Computed values

r²SCAN predicts that Ba2LaCu3O7 (Pmmm) has a volumetric mass density of 6.64 g/cm³, a decomposition energy ΔE$_{d}$ (compound minus competing phases) of 5 meV/atom, an energy of cohesion of 5.07 eV atom⁻¹ and a density of states at the Fermi level of 0.23 per eV per atom.
Boltzmann equation in r2SCAN+U, with Pd's mass set to 195 gives Cu1 O2 Pd1 (Pmna) (temperature: 300, mass of: Pd, mass: 195.0) (remark: without scattering by spins) an average lattice thermal conductivity at 300 K (BTE, r2SCAN+U) with the atomic mass of one element changed of 49.53 W/m·K, a phonon thermal conductivity κ$_{ph}$ in the best heat-conducting direction at 300 K with the mass of one atomic species altered (Boltzmann transport, r2SCAN with a Hubbard U correction) of 51.77 W/m·K, a lattice thermal conductivity along the least conductive direction at 300 K (BTE, r2SCAN+U, atomic mass of one element modified) of 45.68 W/m·K, a lattice thermal conductivity anisotropy ratio κ$_{max}$/κ$_{min}$ at 300 K (BTE, r2SCAN+U, one element's mass changed) of 1.13, an average κ$_{L}$ without isotope scattering at 300 K (r2SCAN+U BTE, one element's mass changed) of 54.26 W/m·K and an a-axis lattice thermal conductivity at 300 K (BTE, r2SCAN+U, atomic mass of one element modified) of 51.14 W/m·K.
r²SCAN gives the (041) surface of YNiAl2 (Cmcm) (no spin) a surface energy σ of 1.58 J/m^2.
r²SCAN predicts that the (110) surface of RuSb2O6 (P42/mnm) has a workfunction of 5.44 eV.